Simulation summary

Crystal & Symmetry & System & Method & Remark & Result \\
\hline
MgSiO3 post-perovskite & Cmcm & (110) surface, 10.3 Å film & r2SCAN+rVV10 & - & electron affinity χ 2.2 eV \\
Pt$_4$SSe$_4$Te$_3$ & Cm & neutral V$_{\mathrm{Se}}$ center (site 4 of 4), 24-atom cell, from the pure elements & rev-vdW-DF2 & doubtful: it includes the strain energy of another functional's geometry & defect formation energy 1.8 eV \\
Mo$_9$W$_2$(100) surface & C2/m & 9.6 Å film & LDA & - & WF 4.2 eV \\
ZnHg$_3$CdS$_5$ & Cm & neutral V$_{\mathrm{S}}$ center (site 3 of 5), 30-atom cell, from the pure elements & PET-MAD-S 1.6 (machine-learned potential) & - & defect formation energy 1.3 eV \\
Ga$_3$In$_2$P$_4$As(010) surface & Cm & 4.0 Å film & PBEsol & - & theoretical electronic band gap 1.7 eV \\
PbSr$_2$Ge$_2$ & Cmmm & - & HSE06 & - & theoretical electronic band gap 0.0 eV \\
AlIn$_4$PAs$_4$(100) surface & I$\bar{4}$m2 & 4.2 Å film & r²SCAN & - & theoretical electronic band gap 1.9 eV \\
InSc$_7$N$_8$ & Pmmm & neutral V$_{\mathrm{N}}$ center (site 5 of 5), 32-atom cell, from the pure elements & r2SCAN+D3(BJ)-ATM & - & defect formation energy 2.8 eV \\